Calculated properties

| formula | symmetry | theory | volume [Å³ per atom] |
|---|---|---|---|
| Pt2ZnAlGeSi | Pnma | r2SCAN | 16.8 |
| K2NaTlZn6O8 | P21 | r2SCAN | 14.6 |